First-principles data

| Crystal | Space group | Case | Theory | Remark | Isotropic ¹⁷⁷Hf hyperfine coupling a [MHz] | Axial ¹⁷⁷Hf hyperfine coupling b (A∥ = a + 2b) [MHz] |
|---|---|---|---|---|---|---|
| monoclinic HfO2 | P2_1/c | Nb–C complex (Nb_{Hf}–C_{O}), charge +2, spin 1/2, on the O site with 3 Hf at a mean 2.08 Å, about C1 symmetry, nucleus: Hf with 7 O at 2.04 to 2.29 Å, 3.06 Å from the atom with the most spin | r2SCAN on HSE06 geometries | hardly checked against measurements for such a metal; the isotropic part lacks core polarization | 16.0 | 1.03 |